DFT results

Q: What does ωB97M-V/SMD//B3LYP-D4 give for the aqueous Si-Si bond oxidation reaction SiH2(SiH3)-SiH3 + H2O2 (cluster model of silicon) (no further explicit waters, etchant at 1 mol/L, one-step oxidation) (remark: this method missed its lab check; the change with temperature is unreliable)?
A: The activation free energy at 80 °C (largest rise from the reactants or any earlier minimum) is 165.7 kJ mol⁻¹ and the decadic logarithm of the Eyring–Polanyi rate per bond in s⁻¹ at 80 °C with etchant at 1 mol dm⁻³ is -11.6.

Task: estimate the ωB97M-V/SMD//B3LYP-D4 result for the aqueous cleavage of the Si-N bond of Si(OPO(OH)2)(OH)2-NHSiH3 (a cluster model of nitride in phosphoric acid) by H2F3⁻ (3 further explicit waters, etchant at 1 mol/L, associative path) (remark: this method missed its lab check; the change with temperature is unreliable; ωB97M-V's Si-N barriers are far below those from measured etch rates).
Answer: activation free energy at 80 °C (largest rise from the reactants or any earlier minimum) 18.0 kJ mol⁻¹ and decadic logarithm of the Eyring–Polanyi rate per bond in s⁻¹ at 80 °C with etchant at 1 mol dm⁻³ 10.2

Q: What does ωB97M-V/SMD//B3LYP-D4 give for the aqueous cleavage of the Si-O bond of Si(OH)2F-OSi(OH)3 (a cluster model of SiO2) by acid hydrolysis with H3O⁺ (no further explicit waters, etchant at 1 mol/L, associative path) (remark: this method missed its lab check; the change with temperature is unreliable; with so few waters the barrier may be far off)?
A: The activation free energy at 80 °C (largest rise from the reactants or any earlier minimum) is 93.2 kJ mol⁻¹, the decadic logarithm of the Eyring–Polanyi rate per bond in s⁻¹ at 80 °C with etchant at 1 mol dm⁻³ is -0.9, the activation free energy at 160 °C (largest rise from the reactants or any earlier minimum) is 103.8 kJ mol⁻¹ and the decadic logarithm of the Eyring–Polanyi rate per bond in s⁻¹ at 160 °C with etchant at 1 mol dm⁻³ is 0.4.

Task: estimate the ωB97M-V/SMD//B3LYP-D4 result for the aqueous oxidation of the Si-Si bond of SiH(NH2)2-SiH3 (a cluster model of silicon-rich nitride) by H2O2 (3 further explicit waters, etchant at 1 mol/L, multistep oxidation) (remark: this method missed its lab check; the change with temperature is unreliable; rough, as its top isn't a saddle).
Answer: activation free energy at 80 °C (largest rise from the reactants or any earlier minimum) 69.5 kJ mol⁻¹ and decadic logarithm of the Eyring–Polanyi rate per bond in s⁻¹ at 80 °C with etchant at 1 mol dm⁻³ 2.6

Q: What does ωB97M-V/SMD//B3LYP-D4 give for the aqueous cleavage of the Zn-O bond of Zn(OH)(H2O)2-OZn(OH)(H2O)2 (a cluster model of an oxide of In, Ga, Zn or Sn, such as IGZO or ITO) by H3PO4 (3 further explicit waters, etchant at 1 mol/L, a path on which the metal first binds the new group) (remark: this method missed its lab check; the change with temperature is unreliable; the metal has fewer neighbors than in many solids, so may react far more easily than its film; the metal may hold too few waters; ωB97M-V's barriers on metals are below measured ones; forms with a further bridge, which can be much lower, were left out)?
A: The activation free energy at 80 °C (largest rise from the reactants or any earlier minimum) is 28.9 kJ mol⁻¹, the decadic logarithm of the Eyring–Polanyi rate per bond in s⁻¹ at 80 °C with etchant at 1 mol dm⁻³ is 8.6, the activation free energy at 160 °C (largest rise from the reactants or any earlier minimum) is 28.9 kJ mol⁻¹ and the decadic logarithm of the Eyring–Polanyi rate per bond in s⁻¹ at 160 °C with etchant at 1 mol dm⁻³ is 9.5.

Task: estimate the ωB97M-V/SMD//B3LYP-D4 result for aqueous Si-O scission with OH⁻ as the etching species (Si(OH)F2-OSiH3 cluster for SiO2) (4 further explicit waters, etchant at 1 mol/L, associative path) (remark: this method missed its lab check; the change with temperature is unreliable).
Answer: activation free energy at 80 °C (largest rise from the reactants or any earlier minimum) 65.2 kJ mol⁻¹ and decadic logarithm of the Eyring–Polanyi rate per bond in s⁻¹ at 80 °C with etchant at 1 mol dm⁻³ 3.2

Task: estimate the ωB97M-V/SMD//B3LYP-D4 result for the cleavage of the Si–H bond in Si(SiH3)3-H (Si cluster model) by aqueous HF2⁻ (6 further explicit waters, etchant at 1 mol/L, associative path) (remark: this method missed its lab check; the change with temperature is unreliable).
Answer: activation free energy at 80 °C (largest rise from the reactants or any earlier minimum) 112.8 kJ mol⁻¹ and decadic logarithm of the Eyring–Polanyi rate per bond in s⁻¹ at 80 °C with etchant at 1 mol dm⁻³ -3.8

Q: What does ωB97M-V/SMD//B3LYP-D4 give for the reaction of the SiGe model cluster GeH(SiH3)(OH)-SiH3 with HF2⁻ and NH4⁺ in water that breaks the Ge–Si bond (3 further explicit waters, etchant at 1 mol/L, its parts already together, direct path with no adduct) (remark: this method missed its lab check; the change with temperature is unreliable; ωB97M-V's barriers for Ge and SiGe are far above those from measured etch rates)?
A: The activation free energy at 80 °C (largest rise from the reactants or any earlier minimum) is 153.2 kJ mol⁻¹ and the common logarithm of the transition-state theory (TST) rate per bond per second with 1 molar pre-associated etchant at 80 °C is -9.8.

Q: What does ωB97M-V/SMD//B3LYP-D4 give for the Si-C bond-breaking step in the aqueous etch of Si(OSiH3)2(OH)-CH3 (low-k organosilicate glass cluster model) by two HF (3 further explicit waters, etchant at 1 mol/L, its parts already together, associative path) (remark: this method missed its lab check; the change with temperature is unreliable)?
A: The activation free energy at 80 °C (largest rise from the reactants or any earlier minimum) is 187.9 kJ mol⁻¹ and the common logarithm of the transition-state theory (TST) rate per bond per second with 1 molar pre-associated etchant at 80 °C is -14.9.

Task: estimate the ωB97M-V/SMD//B3LYP-D4 result for Si-Si bond oxidation in an aqueous medium with ClO⁻ as the oxidant (silicon represented by a SiH(OH)2-SiH3 cluster) (3 further explicit waters, etchant at 1 mol/L, multistep oxidation) (remark: this method missed its lab check; the change with temperature is unreliable; only the oxidant's O transfer was searched, and its Cl transfer may be much faster).
Answer: activation free energy at 80 °C (largest rise from the reactants or any earlier minimum) 45.9 kJ mol⁻¹ and decadic logarithm of the Eyring–Polanyi rate per bond in s⁻¹ at 80 °C with etchant at 1 mol dm⁻³ 6.1

Task: estimate the ωB97M-V/SMD//B3LYP-D4 result for aqueous Si-O scission with HF2⁻ as the etching species (SiF3-OSiH3 cluster for SiO2) (3 further explicit waters, etchant at 1 mol/L, associative path) (remark: this method missed its lab check; the change with temperature is unreliable).
Answer: activation free energy at 80 °C (largest rise from the reactants or any earlier minimum) 25.7 kJ mol⁻¹ and decadic logarithm of the Eyring–Polanyi rate per bond in s⁻¹ at 80 °C with etchant at 1 mol dm⁻³ 9.1

Q: What does ωB97M-V/SMD//B3LYP-D4 give for the aqueous oxidation of the Si-Ge bond of SiH2(GeH3)-GeH3 (a cluster model of SiGe) by H2O2 (6 further explicit waters, etchant at 1 mol/L, multistep oxidation) (remark: this method missed its lab check; the change with temperature is unreliable; ωB97M-V's barriers for Ge and SiGe are far above those from measured etch rates)?
A: The activation free energy at 80 °C (largest rise from the reactants or any earlier minimum) is 135.0 kJ mol⁻¹ and the decadic logarithm of the Eyring–Polanyi rate per bond in s⁻¹ at 80 °C with etchant at 1 mol dm⁻³ is -7.1.

Q: What does ωB97M-V/SMD//B3LYP-D4 give for aqueous-phase Si–N bond breaking by HF in silicon nitride modeled by the Si(OH)3-NHSiH3 cluster (2 further explicit waters, etchant at 1 mol/L, associative path) (remark: this method missed its lab check; the change with temperature is unreliable; ωB97M-V's Si-N barriers are far below those from measured etch rates)?
A: The activation free energy at 80 °C (largest rise from the reactants or any earlier minimum) is 67.0 kJ mol⁻¹ and the decadic logarithm of the Eyring–Polanyi rate per bond in s⁻¹ at 80 °C with etchant at 1 mol dm⁻³ is 3.0.

Task: estimate the ωB97M-V/SMD//B3LYP-D4 result for the aqueous cleavage of the Ti-N bond of Ti(OH)3-NHTi(OH)3 (a cluster model of the oxidised surface of a nitride of Ti) by two HF (3 further explicit waters, etchant at 1 mol/L, its parts already together, a path on which the metal first binds the new group) (remark: this method missed its lab check; the change with temperature is unreliable; the metal has fewer neighbors than in many solids, so may react far more easily than its film; the metal may hold too few waters; ωB97M-V's barriers on metals are below measured ones; forms with a further bridge, which can be much lower, were left out).
Answer: activation free energy at 80 °C (largest rise from the reactants or any earlier minimum) 33.4 kJ mol⁻¹ and common logarithm of the transition-state theory (TST) rate per bond per second with 1 molar pre-associated etchant at 80 °C 7.9

Q: What does ωB97M-V/SMD//B3LYP-D4 give for the aqueous cleavage of the Hf-O bond of Hf(OH)3-OZr(OH)3 (a cluster model of doped or mixed HfO2) by acid hydrolysis with H3O⁺ (3 further explicit waters, etchant at 1 mol/L, hydrolysis) (remark: this method missed its lab check; the change with temperature is unreliable; a lower path may exist; the metal has fewer neighbors than in many solids, so may react far more easily than its film; the metal may hold too few waters; ωB97M-V's barriers on metals are below measured ones; forms with a further bridge, which can be much lower, were left out)?
A: The activation free energy at 80 °C (largest rise from the reactants or any earlier minimum) is 69.8 kJ mol⁻¹, the decadic logarithm of the Eyring–Polanyi rate per bond in s⁻¹ at 80 °C with etchant at 1 mol dm⁻³ is 2.5, the activation free energy at 160 °C (largest rise from the reactants or any earlier minimum) is 73.0 kJ mol⁻¹ and the decadic logarithm of the Eyring–Polanyi rate per bond in s⁻¹ at 160 °C with etchant at 1 mol dm⁻³ is 4.1.

Q: What does ωB97M-V/SMD//B3LYP-D4 give for the tin silicate model compound SiF3-OSn(OH)3 undergoing Si–O rupture through acidic hydrolysis with H3O⁺ in aqueous medium (3 further explicit waters, etchant at 1 mol/L, associative path) (remark: this method missed its lab check; the change with temperature is unreliable; a structure keeps a stray imaginary mode; the metal has fewer neighbors than in many solids, so may react far more easily than its film; the metal may hold too few waters; forms with a further bridge, which can be much lower, were left out)?
A: The activation free energy at 80 °C (largest rise from the reactants or any earlier minimum) is 43.7 kJ mol⁻¹, the decadic logarithm of the Eyring–Polanyi rate per bond in s⁻¹ at 80 °C with etchant at 1 mol dm⁻³ is 6.4, the activation free energy at 160 °C (largest rise from the reactants or any earlier minimum) is 47.0 kJ mol⁻¹ and the decadic logarithm of the Eyring–Polanyi rate per bond in s⁻¹ at 160 °C with etchant at 1 mol dm⁻³ is 7.3.